First-principles data

DFT-r2SCAN gives an O atom (neighbours Ga at 1.82 Å (which has 3 O), Zn at 1.86 Å (3 O), In at 2.24 Å (5 O); 2.65 Å from the defect) at an O vacancy holding one H (charge +1; as H on metal; the missing O was bonded to 2 Ga and 2 Zn; nearest metals Ga at 1.8 Å, Ga at 1.9 Å, Zn at 2.6 Å, Zn at 3.3 Å and Zn at 3.6 Å) in amorphous InGaZnO4 of low density (5.24 g/cm³) (remark: not checked against measurements; a learned potential made the glass; without the cell's charged background, about 0.2 eV higher per unit of positive charge; with the core hole its sign may differ) an O 1s binding energy shift in the initial-state approximation, relative to the O mean in the pristine film of 0.50 eV and an initial-state O 1s core-level binding energy shift relative to the same atom in the defect-free structure of 0.43 eV.

RPBE//rev-vdW-DF2 gives Mo(321) with adsorbed MoI (remark: the same calculation in rev-vdW-DF2 missed its lab check; some starts fell apart, so it may be short-lived) a formation energy (reference species: Mo(s), HI(g), H2(g)) of -1.83 eV.

RPBE//rev-vdW-DF2 predicts that the bond scission of adsorbed CHF2 that gives CF2* and H* on iridium (211) (remark: not checked against measurements) has a ΔrE for separately adsorbed species of -0.71 eV.

HSEsol predicts that an Y substitutional on Al (Y_{Al}) in corundum (Al2O3) (lowest-energy structure taken separately for each charge) (remark: not checked against measurements) has an Ω_rel at q = 0 of 12.6 Å³, a rate of change of formation energy with (001) in-plane biaxial tensile strain at charge 0 of -429 meV/% and a formation energy change per unit tensile strain under [100] uniaxial stress, defect charge 0 of -151 meV/%.

transition-state theory on rev-vdW-DF2//r²SCAN+rVV10 gives MoO2Cl2 adsorbed on a full inhibitor layer of (dimethylamino)trimethylsilane (bound by SiMe3(NMe2) + H* → SiC3H9* + C2H7N; 2.5 per nm²), less one molecule per cell, on hydroxylated SiO2(101) in the α-cristobalite phase with 4.9 single (Q³) silanol sites per nm² (1.63 nm² supercell) (remark: not checked against measurements; with estimated vibrations) a decadic logarithm of the molecular desorption rate constant in s⁻¹ at 250 °C of 12.6.

rev-vdW-DF2 gives the reaction Co(tmeda)Cl2* + AlI2* → Co(tmeda)Cl* + AlClI2* on Al/Co-terminated CoAl(110) (tmeda: tetramethylethylenediamine) (remark: this method puts whole depositions too far uphill; a bond is so stretched that an adsorbate may be little more than its pieces; an adsorbate has partly split) a ΔrE for separately adsorbed species of -1.16 eV.

r²SCAN ΔSCF on r²SCAN+rVV10 geometries gives a Cl atom (bonded to Hf; one of 2 alike) of intact adsorbed HfCl4 on p(2×2) asymmetric-dimer reconstruction of clean Si(100) (θ = 0.85 nm⁻²) (remark: not checked against measurements; at best metastable, as a reacted form is lower) a Cl 2p3/2 initial-state shift vs. Hf-bound Cl in HfCl4(g) of -0.44 eV.

one-shot HSE06 on r²SCAN+rVV10 orbitals and geometries gives a vacuum-separated HfO2 (110) slab containing 6 cation planes and constructed from the tetragonal structure (space group P42/nmc) (2 O removed from each face of the 26 Å² slab cell with 2 F added for each one, indexed using cell edges of 3.6, 3.6 and 5.2 Å) (remark: not checked against measurements; it may have no barrier to the lower form; only metastable; the k-mesh can miss a band edge) an EA (bulk band edge, mean of both faces) of 2.66 eV.

rev-vdW-DF2 predicts that the reaction CH3NC(CH3)NCH* + O* → CH3NC(CH3)NC* + OH* on Ru(0001) has a breaking C-H bond distance at the TS of 1.44 Å, a H–O distance in the transition state, forming bond of 1.27 Å, an imaginary frequency of the transition state (magnitude, rigid slab) of 1577 cm-1, a net Bader charge of the adsorbate at the transition state of -1.28 e and a zero-point energy correction to the forward activation energy of -0.18 eV.

r²SCAN-D4//ωB97X-D3(BJ) (ωB97X-V for some structures) gives the gas-phase reaction MoOF4 + B(OH)(OSiH3)2 → Mo(OB(OSiH3)2)(OH)F4 (second reactant: a molecular model of boron's hydroxyl; surface modeled: silica) (remark: not checked against measurements) a 298 K activation enthalpy for the singlet channel measured from the separated-reactant asymptote of 84.7 kJ/mol.

LDA on r²SCAN+rVV10 geometries gives Si on the Al site at the 180° domain boundary on the (11-20) plane in wurtzite AlN (armchair IDB, q = +1, 1 defect per 107 Å² of wall, rigid planar wall motion) (remark: not checked against measurements) a barrier to domain-wall motion in the defect-free reference, same wall area of 1.946 eV.

PBE0-D3(BJ)/SMD//B3LYP-D4 predicts that the aqueous cleavage of the Si-N bond of Si(OH)3-NHCH3 (a cluster model of SiCN) by water (3 further explicit waters, in pure water, associative path) (remark: this method missed its lab check; in ωB97M-V/SMD it lies below a neighboring minimum, so is no barrier from that side) has a Gibbs energy of activation for TS1 measured from the separated reactants (Si-O formation and H transfer, 25 °C) of 45.4 kJ/mol and a relative Gibbs energy of TS2 (2 H transfers, 25 °C, separated reactants = 0) of 38.4 kJ/mol.